First-principles data

[MVS] InTi4As3 in P63/mmc: electronic density of states near the Fermi level (within about 0.4 eV) = 0.616 states/eV per atom
[DFT-PBEsol] Al2PdFe2B2 in Cmmm, -0.8% biaxial strain in the (001) plane: electronic density of states near the Fermi level (within about 0.2 eV) = 0.439 states/eV per atom, spin polarization ratio near the Fermi energy = -0.08 %, maximum local spin moment = 1.025 μ_B, E_strained − E_unstrained = 1.619 meV/atom, mean biaxial stress (tension positive) = -3.141 GPa
[DFT-r2SCAN] V3W5 in Im-3m, +1.2% uniaxial strain along [111] (remark: doubtful): E_strained − E_unstrained = 1.478 meV/atom
[DFT-HSE06] InAgSe2 in R-3m (remark: doubtful): theoretical E_g (direct) = 0.368 eV; vs measured: InAgSe2 (I-42d): band gap = 1.18 eV
[PET-OMAD-S (machine-learned potential)] ordered Hg0.5Zn0.5Se0.5Te0.5 in Pmn21, -1% uniaxial strain along [100]: E_strained − E_unstrained = 0.395 meV/atom, σ (uniaxial, tension positive) = -0.453 GPa
[DFT-r2SCAN] HgAg2SiS3Se in Cm: formation energy per atom = -0.4 eV/atom
[WC] NbZnF6 in Fm-3m (remark: doubtful: the average over energy may be far from the value at the Fermi level itself, and can even change the other way): electronic density of states near the Fermi level (within about 0.2 eV) = 1.839 states/eV per atom
[MACE-MPA-0 (machine-learned potential)] NiAlGe in F-43m: cell volume per atom = 15 Å³/atom
[DFT-r2SCAN] ZrGeO4 in P4/nbm, +2% biaxial strain in the (001) plane: electron effective mass m* = 1.63 m_e
[DFT-PBEsol] HgPt6Fe in P4/mmm: electronic density of states near the Fermi level (within about 0.2 eV) = 0.826 states/eV per atom, spin polarization ratio near the Fermi energy = -4.46 %, maximum local spin moment = 3.186 μ_B, orbital contribution to the magnetic moment of the most magnetic element = 0.041 μ_B
[DFT-r2SCAN] Nb2Hf2B3 in C2/m: electronic density of states near the Fermi level (within about 0.2 eV) = 0.409 states/eV per atom
[DFT (LDA)] CuAgS6 in C2/m (remark: doubtful: it includes the strain energy of another functional's geometry): formation energy per atom = -0.2 eV/atom